Calculated properties

We ran PBEsol on HSE06 geometries on the (Lu_Hf + Sc_Hf) complex in baddeleyite-type hafnium(IV) oxide (charge -1, spin 1/2, about C1 symmetry, nucleus: O with 3 Hf at 2.04 to 2.19 Å, 2.71 Å from the atom with the most spin) (remark: this charge is never the stable one) and found that its ¹⁷O isotropic hyperfine coupling constant is -6.96 MHz, its A_dip(¹⁷O) (A∥ = A_iso + 2A_dip) is -11.6 MHz and its Voronoi spin population of the atom is 0.073 electrons.